DFT results

rutile MgF2 (P42/mnm) / r2SCAN meta-GGA (remark: doubtful: it includes the strain energy of another functional's geometry) / energy relative to the Pa-3 structure: -58.55 meV/atom
t-platinum dibismuthide / SevenNet-l3i5 (machine-learned potential) / energy relative to the Pa-3 structure: 5.07 meV/atom
1T-MnTe2 (P-3m1) / r2SCAN meta-GGA (remark: doubtful: it includes the strain energy of another functional's geometry) / energy relative to the Pa-3 structure: -101.9 meV/atom
magnesium peroxide (MgO₂) (No. 136) / revTPSS (remark: doubtful: it includes the strain energy of another functional's geometry) / energy relative to the Pa-3 structure: 914.6 meV/atom
rutile HfO2 (P42/mnm), started as rutile / GGA-PBEsol / energy relative to the Pa-3 structure: -104.1 meV/atom
ruthenium dioxide (RuO₂) (No. 225) / GGA-PBEsol / energy relative to the Pa-3 structure: 127.5 meV/atom
copper(I) bromide (CuBr) (No. 186) / DFT-LDA (remark: doubtful: it includes the strain energy of another functional's geometry) / energy relative to the Pa-3 structure: -26.13 meV/atom
aluminum arsenide (AlAs) / PW91 (remark: doubtful: it includes the strain energy of another functional's geometry) / energy relative to the Pa-3 structure: -155.3 meV/atom
copper disulfide (CuS₂) (No. 58) / PET-OMat-S (machine-learned potential) (remark: doubtful: it includes the strain energy of another functional's geometry) / energy relative to the Pa-3 structure: -2.42 meV/atom